DFT results

RPBE//r²SCAN+rVV10 run on clean (0001) surface of ruthenium, hydridodimethylaluminium adsorbed, lateral cell area: 1.01 nm² (remark: not checked against measurements) finished: energy of molecular adsorption, with negative values meaning bound = -1.30 eV
r²SCAN+rVV10 run on clean (100) surface of copper, bis(ethylcyclopentadienyl)ruthenium adsorbed, lateral cell area: 1.01 nm² (remark: crowded by its periodic images) finished: difference in cell dipole moment, after minus before adsorption (positive if its positive end points outward) = 0.63 e Å, ΔΦ_ads = -1.15 eV, ZPE correction to E_ads = -0.04 eV, ΔS_ads^harm at 250 °C, 1 bar = -176 J/(mol K)